{"compound": "ordered Si2.5Ge1.5C", "space_group": "I-4m2", "method": "MACE-MPA-0 (machine-learned potential)", "remark": "doubtful: it relaxed to a cell whose proportions differ from the given one's by over 8%", "E_f [eV/atom]": 0.20}
{"compound": "AuPt", "space_group": "P4/mmm", "system": "(110)-oriented surface, 9.9 Å film", "method": "DFT-PBE", "remark": "doubtful: it includes the strain energy of another functional's geometry", "surface energy γ [J m-2]": 1.27}
{"compound": "GeSiN2O", "system": "(100)-oriented slab, about 10 Å thick (on the ordered crystal's own axes), with Sb for the outermost N", "method": "DFT-PBE", "ionization potential [eV]": 4.50}
{"compound": "dyscrasite (Ag3Sb)", "space_group": "Pmm2", "system": "Zn atom occupying an Ag lattice site (site 2 of 3), under -0.5% of biaxial strain in the (001) plane, 4.17% Zn", "method": "PBE+D4", "near-Fermi-level density of states (DOS, window half-width ≈ 0.4 eV) [states/eV per atom]": 0.275}
{"compound": "TlIn2P3", "space_group": "P3m1", "system": "(11-20) surface, 8.4 Å film", "method": "DFT-r2SCAN", "conduction band minimum below the vacuum level [eV]": 4.09}
{"compound": "In2Ga2PAs3", "space_group": "R3m", "system": "neutral As antisite on the In site (next to 4 As), 32-atom cell, from the pure elements", "method": "DFT-PBEsol", "ΔE_f [eV]": 1.45}
{"compound": "ordered In0.875Al0.125N", "space_group": "P-42m", "system": "neutral N vacancy (next to 1 Al), 32-atom cell, from the pure elements", "method": "PET-OMat-S+D3(BJ) (machine-learned potential)", "ΔE_f [eV]": 1.73}
{"compound": "Cs2HfS3", "space_group": "P21/m", "system": "(010) surface, 7.7 Å film", "method": "DFT-PBEsol", "surface energy γ [J m-2]": 0.17}